Within rev-vdW-DF2 on r²SCAN+rVV10 geometries, the reaction Si-OH + HF → Si-F + H2O of one molecule with one Si-OH bond in amorphous SiO2 with one OH group to six Si (modelled as Si36O75H6) (at the bond with the lowest transition state found) (remark: barely checked against measurements; the glass is a bond-switching model; probably about 0.2 eV too low, to judge by coupled cluster on molecules) is found to have an energy barrier relative to the most stable pre-reaction complex at the bond of 0.85 eV.
The etch step (*Si)GeF3 + HF(g) → *SiH + GeF4(g) (HF breaking the last Ge-Si back bond; once the site has reacted with 2 F2; Ge in place of the reacting Si atom) on Si(100)(2×1)-F, one F atop each dimer atom (simulation cell with a 1.18 nm² cross-section parallel to the surface) was studied in ωB97M-V//r²SCAN+rVV10 with a CCSD(T) cluster correction (remark: r2SCAN+rVV10 missed its lab check on barriers), where its activation barrier relative to the adsorbed state equals 2.46 eV, its E_TS relative to the separated reactants equals 2.12 eV, its barrier for the reverse step, starting from the adsorbed products equals 2.56 eV and its effective activation energy E_a,eff (largest uphill climb from any state to a later one, desorption included) equals 2.46 eV.
Within r²SCAN+rVV10, the reaction C5H5* → C5H4* + H* (ligand's decomposition on a metal; following CpH → C5H5* + H) on clean (111) surface of Rh (cell cross-section 0.99 nm² parallel to the surface) (remark: r2SCAN+rVV10's magnetism here may be an artefact) is found to have an E_a of 1.16 eV and an activation energy for the back reaction of 0.50 eV.
Within HSE06-D3(BJ)//r²SCAN+rVV10 with a ωB97M-V cluster correction, the reaction O-WCl4* + AlMe3 → O-WMeCl3* + AlMe2Cl (ligand swap with a co-reactant; following O-H* + WCl5 → O-WCl4* + HCl; the grafted W is bonded to one O and one OH of the surface) on α-cristobalite SiO2(101) with single silanols (one OH per surface Si) at 4.9 per nm² (cell cross-section 1.63 nm² parallel to the surface) (remark: not checked against measurements) is found to have an activation barrier relative to the adsorbed state of -0.03 eV, a TS energy vs. separated reactants of -1.15 eV, a ΔE‡_rev (adsorbed products) of 0.96 eV and a maximum uphill energy along the full pathway through desorption, from any state to any later one of 1.37 eV.